DFT results

alpha-Ga₂O₃ (space group #167), substitutional manganese on the gallium site; HSE06; distance between Mn and its nearest neighbor O in the +2 charge state: 1.84 Å; Mn dopant offset from the lattice site at q = +2: 0.19 Å; distance between Mn and its nearest neighbor O in the +1 charge state: 1.87 Å; Mn dopant offset from the lattice site at q = +1: 0.12 Å; distance between Mn and its nearest neighbor O in the 0 charge state: 1.89 Å; Mn dopant offset from the lattice site at q = 0: 0.04 Å
B-Ta₂O₅ (space group #15), substitutional manganese on the tantalum site; r²SCAN; distance between Mn and its nearest neighbor O in the -2 charge state: 1.83 Å; Mn dopant offset from the lattice site at q = -2: 0.10 Å; distance between Mn and its nearest neighbor O in the -3 charge state: 1.99 Å; Mn dopant offset from the lattice site at q = -3: 0.04 Å
monoclinic HfO2 (space group P21/c), Mn on Hf's site; HSE06 (remark: this charge state isn't settled); distance between Mn and its nearest neighbor O in the -1 charge state: 1.86 Å; Mn dopant offset from the lattice site at q = -1: 0.26 Å; distance between Mn and its nearest neighbor O in the -2 charge state: 2.07 Å; Mn dopant offset from the lattice site at q = -2: 0.08 Å
anatase TiO₂ (space group #141), substitutional manganese on the titanium site; HSE06; distance between Mn and its nearest neighbor O in the 0 charge state: 1.89 Å; Mn dopant offset from the lattice site at q = 0: 0.00 Å; distance between Mn and its nearest neighbor O in the -1 charge state: 1.91 Å; Mn dopant offset from the lattice site at q = -1: 0.00 Å
monoclinic ZrO2 (space group P21/c), interstitial Mn; r²SCAN; distance between Mn and its nearest neighbor O in the +4 charge state: 1.83 Å; distance between Mn and its nearest neighbor O in the +3 charge state: 1.85 Å; distance between Mn and its nearest neighbor O in the -1 charge state: 1.91 Å; distance between Mn and its nearest neighbor O in the -2 charge state: 1.94 Å